compound & space group & functional & remark & theoretical E$_{g}$ [eV] \\
\hline
Rb$_{2}$SrU$_{2}$O$_{7}$ & I4/mmm, No. 139 & r2SCAN+U & - & 2.45 \\
Rh$_{2}$PdSn & Fm-3m, No. 225 & HSE06 hybrid DFT & - & 0.00 \\
HoLu$_{2}$N$_{3}$ & P-3m1, No. 164 & HSE06 hybrid DFT & 4f levels left out & 0.86 \\
Cs$_{3}$TbBi$_{2}$Te$_{6}$ & C2/m, No. 12 & r2SCAN+rVV10 & 4f levels left out & 1.99 \\